First-principles data

Crystal & Symmetry & Case & Theory & Result \\
\hline
Ir1 P1 Sb1 & No. 14 & +3% biaxial (001) strain at constant perpendicular cell length & DFT-HSE06 & calculated band gap 1.24 eV \\
Al1 Ni1 Pt1 Ti1 & No. 216 & - & optB88-vdW & bulk modulus K 178 GPa \\